Computed values

## CaMg2Al2N4 in Cm, No. 8
GW (G0W0 from r2SCAN) results
theoretical min. direct gap: 3.794 eV

## K2PbSnBi2 in P3m1
r²SCAN results
lowest zone-centre optic mode frequency (negative when imaginary): 26.22 1/cm

## InGa2BP4 in R3m, +0.5% biaxial strain in the (0001) plane
HSE results
theoretical min. direct gap: 0.839 eV
energy relative to the unstrained structure: 0.561 meV atom⁻¹
average in-plane stress (tensile positive): 0.921 GPa

## B1 aluminium arsenide
SCAN results
density of states N(E) averaged over approximately EF ± 0.2 eV: 0.366 states/eV per atom
mean Fermi velocity ⟨vF⟩: 7.660 10⁵ m/s
total energy per atom referenced to the zinc-blende (B3) structure: 358.5 meV atom⁻¹

## Zr2PdZn3In2 in P-4m2, No. 115, keeping the Zr2PdCu3In2 lattice
HSE results
theoretical VBM–CBM gap: 0.0 eV

## Sr3STe2 in I4/mmm
PET-OMat-S (machine-learned potential) results
compression modulus: 35 GPa

## V5Ge in Cmmm, No. 65, 15 GPa
MACE-MPA-0 (machine-learned potential) results
remark: without LO-TO splitting
ω_max(Γ): 304 1/cm

## NbIrSi in F-43m
HSE results
theoretical VBM–CBM gap: 1.2 eV

## Ca5VO6 in C2/m, No. 12, uniaxial strain ∥ [010]: -2%
HSE results
remark: not the ground state
maximum local spin moment: 2.457 μ_B
energy relative to the unstrained structure: 3.370 meV atom⁻¹
uniaxial normal stress (compression negative): -4.164 GPa

## wolframite-type nickel tungsten oxide, +3% biaxial strain parallel to (100), zero out-of-plane strain
BLYP+U results
remark: not the ground state
total magnetic moment per atom: 0.3 μB/atom

## YInF4 in C2/c, No. 15, keeping the ScInF4 lattice
HSE results
theoretical min. direct gap: 3.033 eV

## Mg2Zn3S4Se in Imm2, No. 44
PET-OMat-S (machine-learned potential) results
remark: without LO-TO splitting
ω_max(Γ): 396 1/cm

## Ba2CoSi in R3m, No. 160
HSE results
mean atomic volume: 34 Å3/atom

## SrMgZn2Ge2 in P-3m1, No. 164, -1.6% (0001) biaxial strain
HSE results
density of states N(E) averaged over approximately EF ± 0.2 eV: 0.099 states/eV per atom
energy relative to the unstrained structure: 5.658 meV atom⁻¹
average in-plane stress (tensile positive): -2.741 GPa

## HfCuAl in P4/nmm, No. 129, keeping the HfCuSn lattice
HSE results
theoretical VBM–CBM gap: 0.0 eV

## SrAuZnSi2 in I-4m2, No. 119
LDA results
density of states N(E) averaged over approximately EF ± 0.2 eV: 0.234 states/eV per atom